{"compound": "dinickel silicide (Ni2Si)", "space_group": "#225", "system": "neutral point defect V_Ni, 24-atom supercell", "method": "PBE", "remark": "doubtful", "density of states within about 0.4 eV of the Fermi level [states/eV per atom]": 0.552}
{"compound": "HfTiSi2", "space_group": "Pmc21", "method": "r2SCAN", "remark": "doubtful: the average over energy may be far from the value at the Fermi level itself, and can even change the other way", "density of states within about 0.4 eV of the Fermi level [states/eV per atom]": 0.334}